PBEsol on r2SCAN+rVV10 geometries predicts that a free-standing (100) film of 6 cation layers cut from polar orthorhombic (Pca21) ZrO2 (polar axis c, 1×2 cell, bare, doped with 1 Si for Zr per 51 Å² cell, dopants in the outermost cation layer) (remark: the same calculation in r2SCAN+rVV10 missed its lab check; includes the doped film's leaving its phase with the dopants in the middle) has a silicon segregation energy ΔE_seg (zero at the film center, negative = more stable) of -0.462 eV per Si. r2SCAN+rVV10 gives a free-standing (001) film of 6 cation layers cut from polar orthorhombic (Pca21) Hf0.5Zr0.5O2 (polar axis c, Hf and Zr in alternate planes, 1×2 cell, with 2 × (OH⁻ added on the positive face and H⁺ added on the negative face), doped with 1 Si for Hf per 53 Å² cell, dopants in the outermost cation layer at the polarization's positive face) (remark: this method missed its lab check; the doped film is only metastable with the dopants in the middle) a silicon segregation energy ΔE_seg (zero at the film center, negative = more stable) of -1.275 eV per Si.